[r²SCAN] intermetallic Hf2Mn2Al (No. 127): hyperbolic spectral bandwidth Δ(ħω) = 0.00 eV, interband ε2 averaged over 800–2500 nm = 36
[r²SCAN] intermetallic BaLa (No. 129): hyperbolic spectral bandwidth Δ(ħω) = 0.00 eV, interband ε2 averaged over 800–2500 nm = 33
[r²SCAN] intermetallic La2MgCoZn (No. 123): hyperbolic spectral bandwidth Δ(ħω) = 0.00 eV, interband ε2 averaged over 800–2500 nm = 44
[r²SCAN] intermetallic CaMgPt2Ga (No. 119): hyperbolic spectral bandwidth Δ(ħω) = 0.00 eV, interband ε2 averaged over 800–2500 nm = 27